Simulation summary

At the PBEsol level, VSn4 [I-42m] shows an electronic density of states near the Fermi level (within about 0.4 eV) of 0.622 states/eV per atom.